DFT results

## monoclinic La2Si2O7 (C2/m)
hybrid DFT (HSE06) results
remark: doubtful
harmonic average of the effective mass of holes over crystal directions: 2.166 m_0

## orthorhombic KAuS2 (Pmmm)
DFT (r2SCAN) results
harmonic average of the effective mass of holes over crystal directions: 0.816 m_0

## MgCd2HgSe4 (P3m1)
DFT (r2SCAN) results
harmonic average of the effective mass of holes over crystal directions: 0.230 m_0

## trigonal Cd3PbSTe3 (P3m1)
DFT-LDA results
harmonic average of the effective mass of holes over crystal directions: 0.329 m_0

## RbCa3ZnPAs2 (Pmm2)
DFT (r2SCAN) results
remark: doubtful
harmonic average of the effective mass of holes over crystal directions: 0.801 m_0

## Li3OI (Pm-3m)
WC results
harmonic average of the effective mass of holes over crystal directions: 0.912 m_0

## tetragonal CdSb2 (P43212)
DFT-LDA results
harmonic average of the effective mass of holes over crystal directions: 0.345 m_0

## rhombohedral KLa2FeO6 (R-3)
DFT (PBEsol) results
harmonic average of the effective mass of holes over crystal directions: 1.967 m_0
VRH shear modulus G: 23.89 GPa
Hill Young's modulus EH: 63.92 GPa
C11: 150.8 GPa
C12: 56.33 GPa
C13: 16.12 GPa

## rhombohedral Rb2BaSnI6 (R3)
r2SCAN+SOC results
remark: doubtful
harmonic average of the effective mass of holes over crystal directions: 1.201 m_0

## tetragonal LiZnPO4 (I-4)
EV93 results
harmonic average of the effective mass of holes over crystal directions: 2.913 m_0

## rhombohedral Sr6Ca2N4Se (R3m)
DFT (PBEsol) results
remark: doubtful: the gap is so narrow that the bands may be inverted
harmonic average of the effective mass of holes over crystal directions: 0.689 m_0

## monoclinic Sc4Se5S (Pm)
DFT (PBEsol) results
harmonic average of the effective mass of holes over crystal directions: 0.327 m_0
VRH shear modulus G: 24.60 GPa
Hill Young's modulus EH: 62.10 GPa
max. Γ phonon freq. (computed cell): 332.8 cm⁻¹
excess enthalpy over a mechanical mixture of P21/m Sc2Se3 and P21/m Sc2S3: -0.550 meV atom⁻¹
Poisson's ratio νH in the Hill approximation: 0.262

## rhombohedral MgCN2 (R-3m), P = 16 GPa
DFT (r2SCAN) results
harmonic average of the effective mass of holes over crystal directions: 1.046 m_0

## cubic Cs2KIrH6 (Fm-3m)
DFT (r2SCAN) results
remark: doubtful
harmonic average of the effective mass of holes over crystal directions: 8.027 m_0

## rhombohedral LiNa2BiBr6 (R3)
r2SCAN+D3(BJ)-ATM results
harmonic average of the effective mass of holes over crystal directions: 2.962 m_0

## rhombohedral Cd4HgTe5 (R3m)
WC results
harmonic average of the effective mass of holes over crystal directions: 0.110 m_0

## rhombohedral ScCa2BiO6 (R3)
DFT (PBEsol) results
harmonic average of the effective mass of holes over crystal directions: 3.069 m_0
VRH shear modulus G: 66.03 GPa
Hill Young's modulus EH: 169.9 GPa
C11: 247.5 GPa
C12: 112.8 GPa

## rhombohedral LaSc3O6 (R3)
DFT (r2SCAN) results
remark: doubtful
harmonic average of the effective mass of holes over crystal directions: 2.220 m_0

## cubic LiNbPtCd (F-43m)
DFT (PBEsol) results
harmonic average of the effective mass of holes over crystal directions: 0.257 m_0
VRH shear modulus G: 66.37 GPa
Hill Young's modulus EH: 174.1 GPa
C11: 201.2 GPa
C12: 130.2 GPa

## BaSrAg2Sb2 (P-3m1)
DFT (r2SCAN) results
remark: doubtful: the gap is so narrow that the bands may be inverted
harmonic average of the effective mass of holes over crystal directions: 0.092 m_0

## orthorhombic Li2PdF3Cl (Amm2)
r2SCAN+D3(BJ)-ATM results
remark: doubtful
harmonic average of the effective mass of holes over crystal directions: 1.015 m_0

## tetragonal CsCuCl2 (P4/nmm)
DFT (r2SCAN) results
remark: doubtful
harmonic average of the effective mass of holes over crystal directions: 2.623 m_0

## Sn2Zn2SSe3 (R3m)
r2SCAN+rVV10 results
remark: doubtful: the gap is so narrow that the bands may be inverted
harmonic average of the effective mass of holes over crystal directions: 0.545 m_0

## tetragonal ZnAl2SnN4 (I-4)
DFT (PBEsol) results
harmonic average of the effective mass of holes over crystal directions: 0.515 m_0
VRH shear modulus G: 91.60 GPa
Hill Young's modulus EH: 234.1 GPa
C11: 245.9 GPa
C12: 143.8 GPa

## trigonal RaPbSO6 (P312)
mTASK results
remark: doubtful
harmonic average of the effective mass of holes over crystal directions: 4.621 m_0

## monoclinic RbNaGe2H6 (Pm)
r2SCAN+D3(BJ) results
harmonic average of the effective mass of holes over crystal directions: 1.069 m_0

## cubic HfPdPb (F-43m)
rSCAN results
harmonic average of the effective mass of holes over crystal directions: 0.397 m_0

## Y3GaAl2N6 (P3m1)
SCAN+rVV10 results
harmonic average of the effective mass of holes over crystal directions: 1.972 m_0

## rhombohedral Ca4N2BrI (R-3m)
DFT (r2SCAN) results
harmonic average of the effective mass of holes over crystal directions: 0.823 m_0

## trigonal HfSnPtS6 (P312)
rVV10 results
harmonic average of the effective mass of holes over crystal directions: 0.738 m_0
C11: 72.83 GPa
C12: 74.11 GPa
C13: 16.27 GPa
C33: 32.55 GPa
C44: 5.63 GPa

## ScAlTa2O8 (Cmmm)
DFT (PBEsol) results
harmonic average of the effective mass of holes over crystal directions: 1.957 m_0
VRH shear modulus G: 107.3 GPa
Hill Young's modulus EH: 275.4 GPa
Poisson's ratio νH in the Hill approximation: 0.282
longitudinal sound velocity vl (polycrystalline): 7.089 km s⁻¹

## rhombohedral Ba3Mg3Sb2AsH3 (R3)
r2SCAN+D3(BJ) results
harmonic average of the effective mass of holes over crystal directions: 0.619 m_0